Calculated properties

| Formula | System | Method | Remark | Result |
|---|---|---|---|---|
| supported Nb_3 cluster on bare β-phase Si₃N₄(0001) | lowest-lying isomer found, unreacted with the support | DFT (PBEsol) | the same calculation in r2SCAN+rVV10 missed its lab check; a much lower form may have been missed; the program warned about an electronic state; the surface is metastable, as it has a lower form | binding energy per atom against free atoms (positive if bound) 7.32 eV |
| Nb_2 cluster on the clean InP(110) surface | energetically lowest form found, including reactive binding to the surface | HSE06+D3(BJ)//r2SCAN+rVV10 | the same calculation in r2SCAN+rVV10 missed its lab check; an atom lies within the surface; the lowest form lies wholly beneath the top layer; it reacts with the surface, and a lower structure may well be missing | binding energy per atom against free atoms (positive if bound) 6.03 eV |
| 6-atom antimony cluster adsorbed on the α-cristobalite SiO₂(101) surface bearing 2.4 trimethylsiloxy and 2.4 OH groups per nm² | lowest-lying isomer found, unreacted with the support | r2SCAN+rVV10 | this method missed its lab check; may include a change of the surface itself | binding energy per atom against free atoms (positive if bound) 2.32 eV; energy to split into adsorbed clusters of 4 and 2 atoms 1.28 eV; energy to split into adsorbed clusters of 3 and 3 atoms 2.60 eV |
| iridium cluster (n = 6) on a bare monoclinic-phase WO₃(001) substrate | lowest-lying isomer found, unreacted with the support | HSE06+D3(BJ)//r2SCAN+rVV10 | the same calculation in r2SCAN+rVV10 missed its lab check | binding energy per atom against free atoms (positive if bound) 4.52 eV; energy to split into adsorbed clusters of 4 and 2 atoms 3.28 eV |